B2 MnPd (space group Pm-3m) by r2SCAN → density of states within about 0.4 eV of the Fermi level 0.477 states/eV per atom, largest spin moment on one atom 4.177 μB [experiment: MnPd (P4/mmm): ordered moment 4.4 μB (for Mn, neutron diffraction)]
Fe<sub>5</sub>Ni<sub>6</sub>Ge (space group Immm) by HSE06 → density of states within about 0.4 eV of the Fermi level 0.278 states/eV per atom, spin polarisation near the Fermi level -18.87 %
MgCuAgGeO<sub>4</sub> (space group I-4) by PBEsol → density of states within about 0.4 eV of the Fermi level 0.698 states/eV per atom
La<sub>5</sub>Sb<sub>3</sub>Br (space group P6<sub>3</sub>/mcm), point defect V<sub>Sb</sub><sup>0</sup>, calculated in a cell of 36 atoms by r2SCAN+SOC → density of states within about 0.4 eV of the Fermi level 0.812 states/eV per atom
TiCrC (space group R3m), point defect V<sub>C</sub><sup>0</sup>, calculated in a cell of 36 atoms by MS1 → density of states within about 0.4 eV of the Fermi level 0.761 states/eV per atom
RbBi2 (space group Fd-3m), Pb substituting for Bi, 1 in 16 by r2SCAN+rVV10 (remark: doubtful: the k-mesh, or the interpolation on it, may be too coarse) → density of states within about 0.4 eV of the Fermi level 0.294 states/eV per atom
SrMo<sub>15</sub> (space group Cmmm), middle pair by PBEsol → density of states within about 0.4 eV of the Fermi level 0.673 states/eV per atom
Ca<sub>6</sub>YSe<sub>8</sub> (space group I4/mmm), point defect Hf<sub>Ca</sub>, 1 of 12 replaced by rev-vdW-DF2 → density of states within about 0.4 eV of the Fermi level 0.006 states/eV per atom
Yb<sub>4</sub>Ni<sub>8</sub>Sn<sub>3</sub>Pb (space group P4/mmm) by rMS-RPBEl (remark: doubtful) → density of states within about 0.4 eV of the Fermi level 0.632 states/eV per atom
Pt3NiCuAl7 (space group Amm2) by HSE06 → density of states within about 0.4 eV of the Fermi level 0.278 states/eV per atom
Sc<sub>2</sub>CuGa<sub>2</sub> (space group P4/mbm), point defect V<sub>Ga</sub><sup>0</sup>, calculated in a cell of 30 atoms by HISS → density of states within about 0.4 eV of the Fermi level 0.429 states/eV per atom
Ni<sub>2</sub>AlSi<sub>3</sub> (space group C222<sub>1</sub>) by LDA → density of states within about 0.4 eV of the Fermi level 0.209 states/eV per atom
Zr<sub>2</sub>AuAl<sub>2</sub> (space group C2/m), point defect Pd<sub>Au</sub>, 16.7% Pd substitution by HSE06 → density of states within about 0.4 eV of the Fermi level 0.438 states/eV per atom
CaRhBi<sub>2</sub> (space group P4/nmm), point defect Cd<sub>Bi</sub> (8-fold site), 1 of 16 replaced by HISS → density of states within about 0.4 eV of the Fermi level 0.447 states/eV per atom
BaPt<sub>2</sub>As<sub>2</sub> (space group I4/mmm) by r2SCAN → density of states within about 0.4 eV of the Fermi level 0.407 states/eV per atom
TiCo<sub>6</sub>P<sub>4</sub> (space group P-6m2), point defect Cl<sub>P</sub> (6-fold site), 1 of 12 replaced by HISS → density of states within about 0.4 eV of the Fermi level 0.296 states/eV per atom
LaIr<sub>2</sub>SnGe (space group P4/nmm) by r2SCAN → density of states within about 0.4 eV of the Fermi level 0.539 states/eV per atom
RhZnSb (space group F-43m), neutral Rh vacancy, 24-atom cell by r2SCAN → density of states within about 0.4 eV of the Fermi level 0.523 states/eV per atom
Sc<sub>2</sub>NbPt<sub>9</sub> (space group P4/mmm), point defect Hf<sub>Sc</sub>, 1 of 4 replaced by r2SCAN → density of states within about 0.4 eV of the Fermi level 0.303 states/eV per atom
La<sub>5</sub>YIn<sub>6</sub> (space group C2/m) by HSE12s → density of states within about 0.4 eV of the Fermi level 0.504 states/eV per atom
Sc4GeAsTe2 (space group P2/m), Sn substituting for As, 1 in 4 by PBEsol → density of states within about 0.4 eV of the Fermi level 0.319 states/eV per atom
Hf<sub>4</sub>IrPd (space group P4/mcc), point defect Au<sub>Pd</sub>, 1 of 4 replaced by LDA → density of states within about 0.4 eV of the Fermi level 1.116 states/eV per atom
W<sub>3</sub>MoSi<sub>8</sub> (space group P4/mmm), point defect V<sub>W</sub><sup>0</sup> (site 1 of 2), calculated in a cell of 48 atoms by HSE06 → density of states within about 0.4 eV of the Fermi level 0.098 states/eV per atom
Mn2CoB2 (space group Cmmm) by LDA → density of states within about 0.4 eV of the Fermi level 0.886 states/eV per atom, spin polarisation near the Fermi level -1.89 %, largest spin moment on one atom 1.468 μB
Y<sub>3</sub>Rh<sub>2</sub>AuZn<sub>3</sub> (space group P31m) by v2-sregTM → density of states within about 0.4 eV of the Fermi level 0.586 states/eV per atom
Ba<sub>2</sub>Sr<sub>3</sub>InGa<sub>5</sub> (space group P-6m2), point defect Zn<sub>Ga</sub> (3-fold site), 1 of 20 replaced by PBEsol → density of states within about 0.4 eV of the Fermi level 0.582 states/eV per atom
AgGa2Al3 (space group C2/m) by LDA (remark: doubtful) → density of states within about 0.4 eV of the Fermi level 0.393 states/eV per atom
Al3 Ru2 (space group I4/mmm), Bi substituting for Al (next to 6 Al and 8 Ru), on 1 of 15 sublattice sites by r2SCAN → density of states within about 0.4 eV of the Fermi level 0.219 states/eV per atom
Nb<sub>3</sub>MnSe<sub>6</sub> (space group P6<sub>3</sub>22) by HSE06 → density of states within about 0.4 eV of the Fermi level 0.301 states/eV per atom, largest spin moment on one atom 4.298 μB
La<sub>4</sub>SbSeS<sub>2</sub> (space group Pmmm) by r2SCAN → density of states within about 0.4 eV of the Fermi level 0.532 states/eV per atom, energy of mixing from La4SbSe3 and La4SbS3 in the Pmmm structure 19.88 meV/atom
La<sub>2</sub>Pt<sub>3</sub>InSi<sub>4</sub> (space group C222), point defect As<sub>Si</sub> (site 3 of 3), 1 of 12 replaced by HSE06 → density of states within about 0.4 eV of the Fermi level 0.243 states/eV per atom
HfPtPdCu (space group I-4m2) by HSE06 → density of states within about 0.4 eV of the Fermi level 0.298 states/eV per atom